Computed values

tetragonal tungsten disilicide (I4/mmm, No. 139), Au diffusion by exchange with a vacancy, on Si's site, paired with a vacancy of Si, rich limits set by the pure elements or spontaneous vacancies, ignoring other compounds by RPBE on r2SCAN geometries (remark: the same calculation in r2SCAN missed its lab check; may not be converged with the cell's size; diffusion in real samples may be far faster) → activation energy of diffusion with equilibrium vacancies, W-rich 2.13 eV, activation energy of diffusion with equilibrium vacancies, Si-rich 2.58 eV